We ran HSE06 on r²SCAN geometries on an O atom (bonded to 2 In and 1 Ga; 3.82 Å from the defect) at interstitial H (charge +1; as a hydroxyl; nearest metals In at 2.5 Å, In at 2.5 Å, Zn at 2.6 Å, In at 2.7 Å and In at 2.7 Å) in amorphous InGaZnO4 of low density (4.75 g/cm³) (remark: such values missed their lab check; a learned potential made the glass) and found that its ¹⁷O quadrupole coupling constant (C_Q) is 4.75 MHz.